Calculated properties

[r2SCAN+rVV10] Se (Pmma): bulk modulus = 37 GPa; vs observed: Se (hexagonal, P3121): bulk modulus = 9.1 GPa (298 K)
[r²SCAN] MoGa2O6 (P42/mnm): elastic constant C13 = 152.3 GPa, elastic constant C33 = 452.3 GPa, elastic constant C44 = 102.0 GPa, Poisson's ratio (Hill average) = 0.296, longitudinal speed of sound in a polycrystal = 7.779 km/s, transverse speed of sound in a polycrystal = 4.186 km/s
[HSE06] SnSi5Ge6 (Pmm2), [100] axis strained uniaxially by -1% (remark: doubtful: the step to a band edge, which was taken from another method's bands, may not hold here): calculated band gap = 0.77 eV
[TPSS] Cs2PdAgF6 (Fm-3m) (remark: doubtful: it includes the strain energy of another functional's geometry): formation energy = -1.87 eV per atom
[WC] NiIrRu2 (Pmm2), uniaxially strained by +1.5% along [100], zero transverse strain: density of states within about 0.2 eV of the Fermi level = 1.182 states/eV per atom, mean Fermi velocity = 3.111 10⁵ m/s
[GGA-PBEsol] GeSi2 (C2/m), uniaxially strained by +3.6% along [100], zero transverse strain: lowest optical phonon at the zone centre (negative if imaginary) = 100.6 cm⁻¹
[GFN1-xTB (tight binding)] ZrTi7N4 (Cm), +2% biaxial strain in the (001) plane (remark: doubtful: this method may have relaxed the cell to another structure than the given one): energy relative to the unstrained cell = 56.57 meV/atom, mean in-plane stress, positive in tension = -10.19 GPa
[GGA-PBEsol] HfSi3C2Ge2 (Pmm2): density of states within about 0.2 eV of the Fermi level = 0.330 states/eV per atom